Simulation summary

DFT-PBEsol run on ordered Hf0.5Zr0.5S2, sheet, under an in-plane biaxial strain of +3% finished: average nearest-neighbor distance ⟨d_NN⟩ = 2.559 Å, distance between the outermost atomic planes = 2.787 Å, shortest center-to-vertex distance in the Zr coordination polyhedron = 2.571 Å, longest Zr–neighbour distance in the first coordination sphere = 2.575 Å
DFT-PBEsol run on La2Pd4Ga3Al3 (P6/mmm), +2% biaxial (10-10) strain at constant perpendicular cell length finished: average nearest-neighbor distance ⟨d_NN⟩ = 2.730 Å, shortest center-to-vertex distance in the Al coordination polyhedron = 2.606 Å, longest Al–neighbour distance in the first coordination sphere = 2.770 Å
DFT-PBE run on Fe2PtNi9 (P4/mmm), +2% [100] uniaxial strain, lateral dimensions fixed finished: average nearest-neighbor distance ⟨d_NN⟩ = 2.502 Å, shortest center-to-vertex distance in the Pt coordination polyhedron = 2.561 Å, longest Pt–neighbour distance in the first coordination sphere = 2.621 Å
DFT-PBEsol run on Ru2PtNi (P4/mmm), on the lattice of Fe2PtNi finished: average nearest-neighbor distance ⟨d_NN⟩ = 2.568 Å, average distance from the Ru site to its 12 nearest neighbors = 2.579 Å
DFT-PBEsol run on rock-salt HfC (Fm-3m), +1.5% uniaxial strain along [001], other dimensions held finished: average nearest-neighbor distance ⟨d_NN⟩ = 2.308 Å, shortest center-to-vertex distance in the Hf coordination polyhedron = 2.308 Å, longest Hf–neighbour distance in the first coordination sphere = 2.343 Å
DFT-PBEsol run on zircon (ZrSiO4), +1.5% biaxial (001) strain at constant perpendicular cell length finished: average nearest-neighbor distance ⟨d_NN⟩ = 1.730 Å, shortest center-to-vertex distance in the O coordination polyhedron = 1.643 Å, longest O–neighbour distance in the first coordination sphere = 1.643 Å
rev-vdW-DF2 run on ordered PdSe0.5S1.5 (Pc), +1.6% biaxial (001) strain at constant perpendicular cell length finished: average nearest-neighbor distance ⟨d_NN⟩ = 2.244 Å, shortest center-to-vertex distance in the S coordination polyhedron = 2.107 Å, longest S–neighbour distance in the first coordination sphere = 2.359 Å
PBE+D3(BJ) run on ScSb3Se4Te2 (R3m), +1% biaxial (0001) strain at constant perpendicular cell length finished: average nearest-neighbor distance ⟨d_NN⟩ = 2.865 Å, shortest center-to-vertex distance in the Sb coordination polyhedron = 2.797 Å, longest Sb–neighbour distance in the first coordination sphere = 3.060 Å
DFT-r2SCAN run on Hf6FeTeS (P-6) (remark: doubtful) finished: average nearest-neighbor distance ⟨d_NN⟩ = 2.658 Å
DFT-PBE run on AgS (F-43m), constrained to the AgSe lattice finished: average nearest-neighbor distance ⟨d_NN⟩ = 2.583 Å, average distance from the S site to its 4 nearest neighbors = 2.583 Å
DFT-PBE run on niobium ditelluride (NbTe2), sheet finished: average nearest-neighbor distance ⟨d_NN⟩ = 2.811 Å, distance between the outermost atomic planes = 3.680 Å, a = 3.682 Å, average distance from the Nb site to its 6 nearest neighbors = 2.811 Å
DFT-PBE run on Sr2PtSeO6 (I4/m), on the lattice of Sr2PtTeO6 finished: average nearest-neighbor distance ⟨d_NN⟩ = 2.181 Å, average distance from the Se site to its 6 nearest neighbors = 2.062 Å
DFT-PBEsol run on HgCdSnSe2S2 (C2), constrained to the HgZnSnSe2S2 lattice finished: average nearest-neighbor distance ⟨d_NN⟩ = 2.479 Å, average distance from the Cd site to its 4 nearest neighbors = 2.556 Å
DFT-r2SCAN run on ordered PbS0.8Se0.2 (C2/m), +3% biaxial (001) strain at constant perpendicular cell length finished: average nearest-neighbor distance ⟨d_NN⟩ = 3.006 Å, shortest center-to-vertex distance in the S coordination polyhedron = 2.986 Å, longest S–neighbour distance in the first coordination sphere = 3.106 Å
DFT-PBE run on Sn2GeS6, sheet finished: average nearest-neighbor distance ⟨d_NN⟩ = 2.483 Å, distance between the outermost atomic planes = 2.899 Å, a = 6.258 Å, average distance from the S site to its 3 nearest neighbors = 2.542 Å
DFT-PBE run on CuAlCr4S8 (F-43m), +1% biaxial strain in the (111) plane, other dimensions held finished: average nearest-neighbor distance ⟨d_NN⟩ = 2.336 Å, shortest center-to-vertex distance in the S coordination polyhedron = 2.304 Å, longest S–neighbour distance in the first coordination sphere = 2.472 Å